an O vacancy with added N near the interface of amorphous Al2O3 on amorphous In3GaZn2O8 (0.6 Å into the amorphous In3GaZn2O8 from interface 2) was studied in r²SCAN (remark: one site in one model; the glass itself may hold the carrier; the same calculation in HSE06 missed its lab check), where its (+1/0) charge transition level above the a-In3GaZn2O8 VBM equals 0.60 eV and its (0/-1) charge transition level above the a-In3GaZn2O8 VBM equals 0.97 eV.
Within HSE06, an In vacancy with added H near the interface of amorphous HfO2 on amorphous In3GaZn2O8 (3.2 Å into the amorphous In3GaZn2O8 from interface 1) (remark: one site in one model; the glass itself may hold the carrier; includes a wider rearrangement of the stack; this method missed its lab check) is found to have a (+2/+1) charge transition level above the a-In3GaZn2O8 VBM of 0.71 eV and a (+1/0) charge transition level above the a-In3GaZn2O8 VBM of 0.76 eV.